According to harmonic transition-state theory on rev-vdW-DF2, the elementary step Si3H8* → SiH3SiHSiH3* + H* on RuSi(110) (CsCl structure, Ru/Si termination) precovered with 7.2 Cl nm⁻² (surface cell area 0.97 nm²) (remark: this method missed its lab check on clean surfaces' barriers; the surface itself rearranges; the layer rearranges into a higher form than its reference, and a lower one may exist; an adsorbate has partly split; an adsorbed state may be short-lived; the barrier may be too high, as the path starts above the reactants' lowest state) has a lg(k_rev/s⁻¹) at 300 °C, site-normalised, unit coverages of 6.5.
According to harmonic transition-state theory on rev-vdW-DF2, the reaction Rh(MeCp)* → Rh(cyclo[C(CH2)CHCHCHCH])* + H* on Rh(100) (remark: this method missed its lab check on barriers; an adsorbate's ring lies on the surface, and has nearly left its metal; the barrier may be too low, as DFT didn't follow the whole path) has a lg(k_rev/s⁻¹) at 300 °C, site-normalised, unit coverages of 5.0.
According to harmonic transition-state theory on RPBE//rev-vdW-DF2, the reaction Ru(cymene)* → Ru(cyclo[C(C(CH3)2)CHCHC(CH3)CHCH])* + H* on Ru(0001) (cymene: p-cymene) (remark: an adsorbate's ring lies on the surface, and has nearly left its metal) has a lg(k_rev/s⁻¹) at 300 °C, site-normalised, unit coverages of 7.7.
At the harmonic transition-state theory on optB88-vdW//rev-vdW-DF2 level, the reaction SiF* → F* + Si* on Si-terminated tetragonal WSi2(112) precovered with 4.8 Cl per nm² (surface cell area 1.24 nm²) (remark: the same calculation in rev-vdW-DF2 missed its lab check on clean surfaces' barriers; the surface itself rearranges; the layer rearranges into a higher form than its reference, and a lower one may exist) shows a lg(k_rev/s⁻¹) at 300 °C, site-normalised, unit coverages of 0.9.
According to harmonic transition-state theory on RPBE//rev-vdW-DF2, the reaction SiHCl3* → SiHCl2* + Cl* on Ni-terminated δ-Ni2Si(100) (axes b < a < c) precovered with 5.7 Cl per nm² (surface cell area 1.05 nm²) (remark: the layer rearranges into a higher form than its reference, and a lower one may exist; the barrier may be too high, as the path starts above the reactants' lowest state) has a lg(k_rev/s⁻¹) at 300 °C, site-normalised, unit coverages of 2.3.
According to harmonic transition-state theory on rev-vdW-DF2, the reaction NH3* → NH2* + H* on Ir(111) precovered with 1.9 hfac per nm² (1.61 nm² cell, hfac: hexafluoroacetylacetonate) (remark: this method missed its lab check on clean surfaces' barriers; the layer rearranges into a higher form than its reference, and a lower one may exist) has a lg(k_rev/s⁻¹) at 300 °C, site-normalised, unit coverages of 4.2.
According to harmonic transition-state theory on r2SCAN+rVV10//rev-vdW-DF2, SiH3Cl(ads) → SiH2Cl(ads) + H(ads) on Si-terminated tetragonal MoSi2(112), C6H6-precovered at 1.8 nm⁻² (surface cell area 1.65 nm²) (remark: the same calculation in rev-vdW-DF2 missed its lab check on clean surfaces' barriers; an adsorbed state may be short-lived; DFT didn't follow the whole path) has a lg(k_rev/s⁻¹) at 300 °C, site-normalised, unit coverages of 3.1.
At the harmonic transition-state theory on RPBE//rev-vdW-DF2 level, the reaction Al(CH3)3* → Al(CH3)2* + CH3* on Al/Ni-terminated NiAl(110) precovered with 5.3 CH3 per nm² (0.94 nm² cell) (remark: the saddle has no imaginary mode on a rigid slab) shows a lg(k_rev/s⁻¹) at 300 °C, site-normalised, unit coverages of 8.1.
At the harmonic transition-state theory on RPBE//rev-vdW-DF2 level, the SiH3CH3* → SiH2CH3* + H* step on Si-terminated TaSi2(10-12) at a CH3 precoverage of 7.9 nm⁻² (surface cell area 1.53 nm²) (remark: the surface itself rearranges; the layer rearranges into a higher form than its reference, and a lower one may exist; an adsorbed state may be short-lived; the layer has a lower arrangement that the search missed; counts from the reactant's rearranged layer; the top may be too high, as its layer is in a higher form than the reactant's; only an estimate, as no saddle converged) shows a lg(k_rev/s⁻¹) at 300 °C, site-normalised, unit coverages of 8.8.
According to harmonic transition-state theory on r2SCAN+rVV10//rev-vdW-DF2, the reaction CH3* → CH2* + H* on Al-terminated Al3Ti(110) precovered with 8.6 CH3 per nm² (surface cell area 1.4 nm²) (remark: the same calculation in rev-vdW-DF2 missed its lab check on clean surfaces' barriers; the surface itself rearranges; the layer rearranges into a lower form than its reference; an adsorbed state may be short-lived; the layer has a lower arrangement that the search missed; the layer is metastable; only an estimate, as no saddle converged; may be too fast, as any rise to the separated fragments isn't counted) has a lg(k_rev/s⁻¹) at 300 °C, site-normalised, unit coverages of 1.4.
According to harmonic transition-state theory on rev-vdW-DF2, the reaction Ti(CH3)2Cp2* → Ti(CH2)(CH3)Cp2* + H* on Si/Ti-terminated C54-TiSi2(131) (axes a < b < c) (remark: this method missed its lab check on barriers; an adsorbate's ring lies on the surface, and has nearly left its metal; the barrier may be too low, as DFT didn't follow the whole path) has a lg(k_rev/s⁻¹) at 300 °C, site-normalised, unit coverages of 5.5.
At the harmonic transition-state theory on optB88-vdW//rev-vdW-DF2 level, the reaction SiH2Cl2* → SiH2Cl* + Cl* on Si-terminated MnP-type RhSi(011) (axes b < a < c) precovered with 8.8 Cl per nm² (surface cell area 1.58 nm²) (remark: the same calculation in rev-vdW-DF2 missed its lab check on clean surfaces' barriers; the layer rearranges into a higher form than its reference, and a lower one may exist; an adsorbed state may be short-lived) shows a lg(k_rev/s⁻¹) at 300 °C, site-normalised, unit coverages of 0.0.